Calculated properties

According to vdW-DF2, EtNH2 adsorbed on Ru(0001), with a quarter layer of O in hcp hollows (2×2) (coverage 0.99 × 10¹⁴ cm⁻², molecular state) has a shortest bond from adsorbate N to surface Ru of 2.31 Å.